Computed values

Calculations on the reaction O-SnBr3* + NH3 → O-SnBr2(NH2)* + HBr (co-reactant's ligand exchange; following O-H* + SnBr4 → O-SnBr3* + HBr; the grafted Sn is bonded to one O of the surface) on (101) face of α-cristobalite (SiO₂) bearing 4.9 single silanols (≡Si–OH) per square nanometre (1.63 nm² cell) with r2SCAN+rVV10 yield a final-state Sn–N bond length (new bond) of 2.02 Å and a final-state H–O bond length (new bond) of 0.99 Å.

Calculations on a N interstitial defect in HfZrO₄ [Pc, #7] (net spin 0 μB at charge +1 and 1 μB at charge 0) with DD-r2SCAN (remark: a lower electronic state was found; from an extrapolated curve; such values missed their lab check) yield a Franck–Condon relaxation energy in charge state 0 after a vertical transition from charge state +1 of 4.27 eV.

Calculations on the reaction SiH₂I₂* → SiHI₂* + H* on Si-terminated CoSi₂(111) precovered with 1.8 PF₃ per nm² (1.12 nm² cell) with rev-vdW-DF2 (remark: this method missed its lab check on clean surfaces' barriers) yield an Ea from the adsorbed reactant of 0.52 eV and a reverse reaction barrier with respect to separately adsorbed products of 1.50 eV.

Calculations on an O atom (bonded to 4 Zn; 2.58 Å from the defect) at interstitial H (charge -1; as H on metal; nearest metals Zn at 1.6 Å, Zn at 1.7 Å, Zn at 2.4 Å, Zn at 2.4 Å and Zn at 3.0 Å) in amorphous Ga-Zn oxide (Ga:Zn = 1:5) with HSE06 on r2SCAN geometries (remark: such values missed their lab check; a learned potential made the glass; usually not the lowest form at this charge) yield a nuclear quadrupole coupling constant C_Q of ¹⁷O of 2.84 MHz.

With RPBE on r2SCAN geometries, we obtain for a Ni interstitial defect in Nb₄N₃ [I4/mmm, #139] (remark: not checked against measurements) a dissolution energy of Ni, referenced to bulk Ni of 2.03 eV.

Calculations on Be on the Ga site in α-Ga₂O₃ [R3̄c, #167] with HSE06 (remark: the host's gap may be too narrow; not checked against measurements) yield an ε(+1/-1) − Ev of 1.26 eV and an Ec − ε(+1/-1) of 3.38 eV.

Calculations on orthorhombic Hf₀.₅Zr₀.₅O₂ (space group Pbca, antipolar) (clamped to the polar phase's (011) plane at +3% biaxial strain, in its own lowest orientation, one quasi-random Hf16Zr16O64 cell) with PBEsol (remark: not checked against measurements) yield a shortest edge length of the pseudo-cubic unit cell of 5.013 Å, a length of the middle pseudocubic axis of 5.087 Å and a longest pseudocubic lattice parameter of 5.400 Å.

With r2SCAN, we obtain for a single N atom inserted into amorphous Ru₇₀Ta₃₀ (in one cell, at the most stable site, with nearby atoms Ta 2.00, Ta 2.03, Ta 2.05, Ru 2.21, Ru 2.29 Å away) (remark: a most stable site has a host atom moved to another place, and a lower one may have been missed; a learned potential made the glass) a lowest of the three normal-mode frequencies of nitrogen in a rigid host of 307 1/cm, a ν2 of N (fixed host, ν1 ≤ ν2 ≤ ν3) of 558 1/cm and a vibration frequency of the stiffest of the three nitrogen modes in a static host of 615 1/cm.